According to r²SCAN+rVV10, Y4Sb3S (space group Cmmm) has a single-crystal elastic constant C44 of 32.7 GPa, a single-crystal elastic constant C55 of 73.9 GPa and a single-crystal elastic constant C66 of 31.6 GPa.